First-principles data

Formula, Symmetry, Functional, Remark, Hole effective mass (harmonic mean over directions) [m_0]
MgLaNS, P4/mmm, WC, doubtful: the gap is so narrow that the bands may be inverted, 0.514